r²SCAN+U run on cubic BaFeO₃ (#221) finished: energy gain of the FM state over the most stable alternative spin configuration = 76.5 meV per magnetic atom